formula & space group & method & DOS within ~0.4 eV of E_F [states/eV per atom] \\
\hline
Ta2Nb10Sn3As & Pmmm & WC & 1.014 \\